According to DFT-PBEsol, monoclinic zinc rhenium sulfide ZnReS4 in P2/m, no. 10 has a mean distance between the zinc site and the 6 closest atoms of 2.491 Å.

At the rev-vdW-DF2 level, monoclinic zinc chloride ZnCl2 in C2/m, no. 12 shows a mean distance between the zinc site and the 6 closest atoms of 2.473 Å.

According to DFT-r2SCAN, monoclinic ordered ZnSe0.4Te0.6 in C2/m, no. 12 has a mean distance between the zinc site and the 6 closest atoms of 2.801 Å.

According to rVV10, monoclinic titanium zinc telluride TiZnTe4 in P2/m, no. 10 has a mean distance between the zinc site and the 6 closest atoms of 2.905 Å.

At the DFT-PBEsol level, monoclinic SnZn4SSe4 in C2/m, no. 12 shows a mean distance between the zinc site and the 6 closest atoms of 2.652 Å.